Simulation summary

- non-crystalline SnO2–In2O3–ZnO–SiO2 (50.9 mol% SnO2, 18.3 mol% In2O3, 17.8 mol% ZnO, 13 mol% SiO2): r2SCAN with HSE06's shift (remark: a learned potential made the glass) optical constant n at 633 nm 2.011